compound & space group & case & theory & remark & result \\
\hline
4H-silicon carbide & P6$_{3}$mc & Mg$_\text{Si}$–C$_\text{Si}$, lowest-energy configuration for each charge state & HSE06 & the spin is unsure; its two charges lie on unlike sites or axes; not checked against measurements & transition level above the valence band top at a hydrostatic volume change of -1.5% (0/-1) 0.679 eV; transition level above the valence band top at a hydrostatic volume change of +1.5% (0/-1) 0.906 eV; transition level above the valence band top at -2% biaxial strain in the (001) plane (0/-1) 0.414 eV; transition level above the valence band top at +2% biaxial strain in the (001) plane (0/-1) 1.067 eV; transition level above the valence band top at -1% strain under uniaxial stress along [100] in the most favourable orientation (0/-1) 0.744 eV; transition level above the valence band top at +1% strain under uniaxial stress along [100] in the most favourable orientation (0/-1) 0.867 eV \\
TiAlN2 & I41/amd & interstitial Ar, most stable site, Ar takes a site of N and pushes that atom out, Ar next to 3 Al and 5 N and 3 Ti, host N displaced off the lattice sites, Ar taken from Ar gas & r2SCAN & not checked against measurements; the small cell strains the interstitial, raising its energy & solution energy (without zero-point energy) 14.26 eV; solution energy (with zero-point energy) 14.31 eV \\
MeOH adsorbed on bare Ag(111) & - & coverage 0.87 per nm², intact & r2SCAN+rVV10 & - & deformation energy of the surface 0.01 eV; deformation energy of the adsorbate 0.00 eV; interaction energy of the deformed adsorbate and surface -0.47 eV; nonlocal dispersion term of the adsorption energy -0.20 eV; zero-point energy change on adsorption 0.03 eV; highest harmonic wavenumber of the adsorbate 3743 cm-1 \\
amorphous In-Ga-Zn oxide (In:Ga:Zn = 1:3:6) & - & O atom (bonded to 1 Ga and 2 Zn; 3.19 Å from the defect) at an O vacancy with one H 2.9 Å away (charge -1; as H on metal; the missing O was bonded to 1 Ga and 3 Zn; the metals nearest to the vacant site are Zn at 1.7 Å, Ga at 1.7 Å, Zn at 1.7 Å, Zn at 2.6 Å and Zn at 2.9 Å) & LAK on r2SCAN geometries & such values missed their lab check; a learned potential made the glass; metals trap two of the electrons, and in HSE06 such forms are almost never as stable as charge +1 & quadrupole coupling C_Q of ¹⁷O 4.11 MHz \\
polar orthorhombic (Pca21) ZrO2 with Lu on 6.25% of the cation sites and compensating vacancies on 1.56% of the O sites & - & (111) film at -2% biaxial strain, one quasi-random Zr30Lu2O63 cell, uniform polarization reversal with the polar and spacer layers swapping roles & r2SCAN & not checked against measurements & switching barrier 32.2 meV per formula unit; energy of the reversed state relative to the start, with the dopants left in place 17.3 meV per formula unit; spontaneous polarization (half the charge switched along c) 51.2 μC/cm² \\
InSb (F-43m) with Sn on 3.12% of the Sb sites (4.5×10²⁰ cm⁻³) & - & periodic array of neutral dopants, at the undoped r2SCAN+rVV10 lattice, no spin-orbit coupling & HSE06 on r2SCAN geometries & this method missed its lab check & rise of the absorption edge 0.355 eV; optical effective mass of the holes 0.365 m_e; unscreened plasma energy 1.30 eV \\
gaseous Ti(NMe2)(OH)3 & - & name: (dimethylamido)trihydroxotitanium & binary-encounter-Bethe (BEB) theory on G0W0 levels//ωB97X-D3(BJ) & not checked against measurements & peak total electron-impact ionization cross section 18.7 Å²; electron energy at the peak of the ionization cross section 82 eV \\
isolated iridium adatom on the (111) surface of nickel subjected to 1.5% tensile biaxial strain & - & - & r2SCAN+rVV10 & this method missed its lab check on metal adatoms & adsorption energy from the free atom (negative if bound) -5.295 eV \\
amorphous HfO2 with 6.7 F per nm² & - & O atom (bonded to C, and to Hf of the surface; accepting an H bond from O) of intact adsorbed acetylacetone (enol), coverage 0.84 per nm² & r2SCAN ΔSCF on r2SCAN+rVV10 geometries & its lab check passed, but had no case like this; one small patch, and a learned potential made the glass; the surface is metastable, as it has a lower form & core-level O 1s binding energy (from the vacuum level of the adsorbate-free surface, calibrated to one measured line) 538.40 eV; core-level O 1s binding-energy shift (relative to the substrate's own line) 2.77 eV; initial-state part of the O 1s shift (relative to the substrate's own line) 1.98 eV; final-state (screening) part of the O 1s shift (relative to the substrate's own line) 0.79 eV \\
interstitial O atom in the vicinity of the a-La$_{2}$O$_{3}$/a-SiO$_{2}$ interface & - & d = 5.3 Å from interface 1 (a-La$_{2}$O$_{3}$ side), La_3O_1 neighbour shell at q = +2, La_4 at q = -2, E$_{F}$ = E$_{V}$ of a-La$_{2}$O$_{3}$, O$_{2}$ molecule reservoir & r2SCAN & one site in one model; includes a wider rearrangement of the stack; not checked against measurements & formation energy (charge -1) 0.81 eV \\
reaction Ru(EtCp)(dmpd)(g) + 13/3 HCHO(g) → Ru(s) + 7 C2H2(g) + 13/3 CO(g) + 22/3 H2(g) & - & dmpd: 2,4-dimethylpentadienyl & CCSD(T) with measured sublimation enthalpies & - & reaction enthalpy at 298 K 15.33 eV \\
TiSi$_{2}$ (titanium disilicide) & Cmcm & freestanding NW (wire axis ∥ [001], D = 0.78 nm), wire stoichiometry Ti$_{4}$Si$_{8}$, 12 atoms in the 1D unit cell, temperature 300 K, axial current flow & r2SCAN & not checked against measurements; magnetic here, unlike the bulk, perhaps spuriously & ballistic conductance 2.86 G₀; ballistic conductance per cross-sectional area 0.464 ×10¹⁵ S/m²; ratio to the bulk's ballistic conductance per area 1.24; ratio to the bulk's conductivity (at the same constant relaxation time) 0.818; share of the ballistic conductance in the majority spin channel 64 % \\
gas-phase dissociative electron attachment e⁻ + Ti(NMe2)3(SMe) → Ti(NMe2)2(SMe) + NMe2⁻ & - & - & B2GP-PLYP-D3(BJ)//ωB97X-D3(BJ) & not checked against measurements & thermochemical threshold energy at 0 K 3.24 eV \\
clean Si(001)-2×1, with its top layer of Ge & - & reaction Al (second layer) + Ge (top layer) → Al (top layer) + Ge (second layer) (direct exchange between the top two layers; the two bonded atoms swap places directly, with no adatom or vacancy to help), 2.36 nm² cell & HSE06-D3(BJ)//r2SCAN+rVV10 & not checked against measurements; its electronic state is in doubt; the reference surface relaxed to a lower form & reaction energy -0.27 eV \\
amorphous ternary oxide containing indium and zinc in a mole ratio of 5 to 1 & - & Zn atom (bonded to 4 O; to 5 O without the defect; 3.16 Å from the defect) at an O vacancy holding one H (charge -1; as H on metal; the missing O was bonded to 4 In; nearest metals In at 2.0 Å, In at 2.2 Å, In at 2.3 Å, In at 2.4 Å and Zn at 3.3 Å) & r2SCAN & such values missed their lab check; a learned potential made the glass; it may ionize in a larger cell; metals trap two of the electrons, and in HSE06 such forms are almost never as stable as charge +1 & quadrupole coupling C_Q of ⁶⁷Zn 42.3 MHz; field-gradient asymmetry η 0.56 \\
silanol-terminated SiO$_{2}$(101) in the α-cristobalite structure, α$_{OH}$ = 4.9 OH/nm² (single silanols only) & - & reaction O-H* + V(NMe2)4 → O-V(NMe2)3* + HNMe2 (first ligand exchange), 1.63 nm² slab cell & ωB97M-V//r2SCAN+rVV10 & r2SCAN+rVV10 missed its lab check on barriers; a lower path may exist & activation barrier (from the adsorbed state) 0.13 eV; transition-state energy (relative to the separated reactants) -0.79 eV; reverse barrier (from the adsorbed products) 0.55 eV; overall barrier (largest rise from any state to a later one, desorption included) 0.28 eV \\
amorphous InGaZnO_x (In/Ga/Zn molar ratio 3/2/1) & - & H atom (neighbours Ga at 1.53 Å (which has 3 O); nearest O at 2.54 and 2.67 Å) at an O vacancy with two H 2.1 and 4.1 Å away (charge +2; as one H on metal and a hydroxyl; the missing O was bonded to 1 In and 2 Ga; the metals nearest to the vacant site are Ga at 2.4 Å, In at 2.5 Å, Ga at 2.6 Å, In at 3.2 Å and In at 3.3 Å) & LAK on r2SCAN geometries & such values missed their lab check, which had only other elements; a learned potential made the glass & quadrupole coupling C_Q of ²H 0.094 MHz; field-gradient asymmetry η 0.02 \\
gas-phase dissociative electron attachment e⁻ + Zr(OMe)3(OSiMe3) → Zr(OMe)3 + OSiMe3⁻ & - & - & r2SCAN-D4//ωB97X-D3(BJ) & not checked against measurements & thermochemical threshold energy at 0 K 2.68 eV \\
amorphous ternary oxide containing indium and zinc in a mole ratio of 1 to 1 & - & O atom (bonded to 3 In and 1 Zn; 2.14 Å from the defect) at an O vacancy with one H 3.4 Å away (charge -1; as H on metal; the missing O was bonded to 3 In and 1 Zn; the metals nearest to the vacant site are Zn at 1.6 Å, In at 1.9 Å, In at 1.9 Å, In at 2.8 Å and In at 3.4 Å) & LAK on r2SCAN geometries & such values missed their lab check; a learned potential made the glass; it may ionize in a larger cell; metals trap two of the electrons, and in HSE06 such forms are almost never as stable as charge +1 & quadrupole coupling C_Q of ¹⁷O 3.25 MHz \\
NiSi2 & Fm-3m & Y migration by the vacancy mechanism, on Ni's site, paired with a vacancy of Ni & RPBE on r2SCAN geometries & not checked against measurements; activation energies built on it missed their lab check & migration barrier (in all three dimensions) 3.05 eV; top of the highest hop in which the guest moves (above the lowest guest-vacancy pair) 3.05 eV \\
the aqueous oxidation of the Si-H bond of Si(OSiH3)(SiH3)2-H (a cluster model of silicon's native oxide) by peracetic acid with HF & - & 3 further explicit waters, etchant at 1 mol/L, its parts already together, multistep oxidation & ωB97M-V/SMD//B3LYP-D4 & this method missed its lab check & electronic energy of the reactant complex relative to the separated reactants -31.5 kJ/mol; electronic energy of the first transition state relative to the separated reactants (Si-O forms and 3 H transfers) 17.2 kJ/mol; electronic energy of the intermediate relative to the separated reactants (adduct) 8.9 kJ/mol; electronic energy of the second transition state relative to the separated reactants (H-O forms, Si-H breaks, O-O breaks and 3 H transfers) 50.3 kJ/mol; electronic energy of the product complex relative to the separated reactants -491.9 kJ/mol \\
O vacancy filled by one H in amorphous In-Si-Zn oxide, In:Si:Zn atomic ratio 3:1:2 & - & charge -1, H coordinated by 2 In (1.98 Å, 1.99 Å), nearest-neighbour O of H at 2.44 Å & r2SCAN & a learned potential made the glass; this method's wavenumbers just missed their lab check & highest harmonic wavenumber of H 1192 cm-1; Bader charge of H -0.46 e \\
2H-aluminum nitride & - & Va$_\text{Al}$–Ca$_\text{Al}$, spin state with total moment 2 μB for defect charge -2 and 1 μB for defect charge -3, metastable form of the defect at charge -2 & r2SCAN & the pair isn't bound at some charges; such values missed their lab check & emission width at 0 K (electron capture at charge -2) 0.49 eV; emission width at 0 K (hole capture at charge -3) 0.40 eV \\
RuO$_{4}$ on Si(111) terminated by one Cl atom per surface Si atom & - & coverage 0.87 per nm², reacted: split into RuO2Cl (with Cl from the surface, on Si) and 2 × O (on Si), 2 Ru-O bonds opened & r2SCAN+rVV10 & not checked against measurements; other products may be lower & reactive adsorption energy from the gas (negative if exothermic) -5.14 eV \\
a free-standing (0001) film of 7 cation layers cut from wurtzite (P63mc) ZnO & - & 2×2 cell, with 2 × (OH⁻ added on the positive face and H⁺ added on the negative face), doped with 1 In for Zn and 1 N for O per 36 Å² cell, dopants in the outermost cation layer at the polarization's negative face & LDA on r2SCAN+rVV10 geometries & not checked against measurements & solution energy (taking up bixbyite In2O3 and NH3 and giving off wurtzite ZnO and H2O) 0.978 eV per In \\
CO adsorbed on hydroxylated tetragonal SrTiO$_{3}$(001), SrO-terminated, with 3.3 OH bridging two Sr and 3.3 lattice OH per nm² & - & coverage 0.83 × 10¹⁴ cm⁻², molecular state & rev-vdW-DF2//r2SCAN+rVV10 & not checked against measurements; the real surface's reconstruction is left out; the surface is metastable, as it has a lower form; a bond of the surface opens & adsorption energy (negative if bound) -0.22 eV \\
pristine NiSi(010) in the Pnma setting with b as the smallest lattice parameter & - & surface Si atom (bonded to 4 Ni and Si, and to Si of the adsorbate; 0.2 Å above the adsorbate-free surface's top heavy atom; one of 2 alike) beside intact adsorbed SiF2, at a coverage of 0.89/nm² & PBEsol ΔSCF on r2SCAN+rVV10 geometries & its lab check passed, but had no case like this; the thin slab distorts; the surface is metastable, as it has a lower form; at best metastable, as a reacted form is lower & core-level Si 2p3/2 binding energy (from the Fermi level, calibrated to one measured line) 99.26 eV; core-level Si 2p3/2 binding-energy shift (relative to the substrate's own line) -0.50 eV \\
product adduct in the gas-phase ligand-exchange reaction of Hf(C$_{2}$H$_{5}$)Cl$_{3}$ with Zn(C$_{2}$H$_{5}$)$_{2}$ to give Hf(C$_{2}$H$_{5}$)$_{2}$Cl$_{2}$ and Zn(C$_{2}$H$_{5}$)Cl & - & spin singlet & PBE0-D3(BJ)//ωB97X-D3(BJ) & not checked against measurements & enthalpy at 298 K relative to the separated reactants -37.3 kJ/mol \\
MoO$_{2}$(acac)2* → MoO(acac)2* + O* on the Mo(321) surface carrying 7.8 adsorbed H per nm² & - & 1.67 nm² cell, acac: acetylacetonate & optB88-vdW//rev-vdW-DF2 & the same calculation in rev-vdW-DF2 missed its lab check on clean surfaces' barriers; the barrier may be far too high, as the path may not begin at the reactant's lowest pose; the clean surface was searched harder than the layer; no saddle was found on the path & energy of the proposed path's top less that on the clean surface, both relative to the gas 1.28 eV \\
gaseous SnH(NH2) & - & name: amidohydridotin & binary-encounter-Bethe (BEB) theory on G0W0 levels//ωB97X-D3(BJ) & this method missed its lab check & peak total electron-impact ionization cross section 8.02 Å² \\
initially adsorbate-free W(110) slab with H added at an areal density of 14.2 nm⁻² & - & recoil ejection of H from the surface, topmost H, bonded to 3 W atoms of the slab, initial velocity along the outward normal, 0.85 nm² supercell, T = 0 K & PBEsol on r2SCAN geometries & the same calculation in r2SCAN missed its lab check on differences between elements' cohesive energies & frozen-atom removal energy (to take neutral H far away with every atom frozen) 3.24 eV \\
bare, unpassivated (10$\bar{1}$0) GaN & - & F atom (bonded to Ga of the surface; F-surface Ga 1.78 Å) of reacted SF6 (split into F3S (on N), F (on N) and 2 × F (on Ga)), at a coverage of 1.01/nm² & HSE06 ΔSCF on r2SCAN+rVV10 geometries & its lab check passed, but had no case like this; other products may be lower & core-level F 1s binding energy (from the vacuum level of the adsorbate-free surface, calibrated to one measured line) 688.50 eV \\